First-principles data

We ran DFT-PBEsol on Zr6Al3CN2 [C2/m] and found that its DOS within ~0.4 eV of EF is 0.377 states/eV per atom, its isotropic shear modulus μ (Hill approximation) is 82.81 GPa, its VRH-averaged elastic modulus E is 207.5 GPa, its νH is 0.253, its longitudinal acoustic velocity (polycrystalline average) is 6.651 km/s and its polycrystalline transverse sound velocity is 3.824 km/s.
We ran DFT-HSE06 on LaSc2In3 [P4/mmm] and found that its DOS within ~0.4 eV of EF is 0.531 states/eV per atom.
When Sr2Pd2FeRuGe4 [C222] is calculated with DFT-PBEsol, the DOS within ~0.4 eV of EF is 0.558 states/eV per atom, the highest zone-center phonon frequency of the computed cell is 254.6 cm^-1 and the alloy formation enthalpy from the I-4m2 parent compounds SrPdRuGe2 and SrPdFeGe2 is 0.412 meV per atom.
We ran TPSS on HfTiTe4 [I-4m2] and found that its DOS within ~0.4 eV of EF is 0.601 states/eV per atom.
We ran HISS on TiCuAg [P63/mmc] and found that its DOS within ~0.4 eV of EF is 0.566 states/eV per atom, its highest zone-center phonon frequency of the computed cell is 224.9 cm^-1 and its alloy formation enthalpy from the P6/mmm parent compounds TiCu2 and TiAg2 is 19.35 meV per atom.
We ran mBEEF on BaTeS2 [P4mm] and found that its DOS within ~0.4 eV of EF is 0.146 states/eV per atom.
When Mg3Hf3NiPd5 [Cmm2] (at 4 GPa) is calculated with DFT-HSE06, the DOS within ~0.4 eV of EF is 0.434 states/eV per atom.
When Cr4Te5Se3 [R3] is calculated with DFT (LDA), the DOS within ~0.4 eV of EF is 0.642 states/eV per atom, the spin polarisation in the vicinity of the Fermi level is 8.08 % and the maximum spin magnetic moment on a single atom is 2.810 μB.
When Sc4Ag4Al3Ga [Imm2] is calculated with DFT-HSE06, the DOS within ~0.4 eV of EF is 0.508 states/eV per atom.
We ran DFT (LDA) on C2Ge7Si3 [P3m1] and found that its DOS within ~0.4 eV of EF is 0.155 states/eV per atom.
We ran r2SCAN+D3(BJ) on TiSnPt3Se10 [P3m1] (at 1.5 GPa) and found that its DOS within ~0.4 eV of EF is 0.207 states/eV per atom.
When CoNiTe2O2 [P4mm] is calculated with DFT-PBEsol, the DOS within ~0.4 eV of EF is 0.720 states/eV per atom, the spin polarisation in the vicinity of the Fermi level is 1.26 %, the highest zone-center phonon frequency of the computed cell is 587.0 cm^-1 and the maximum spin magnetic moment on a single atom is 0.435 μB.